DFT (r2SCAN) predicts that SrBeO$_2$(10$\bar{1}$0) surface (No. 152) has a surface energy of 1.02 J/m2.
evGW0 from r²SCAN gives LiYZrON2 (R3m) a least direct gap by evGW0 of 4.06 eV.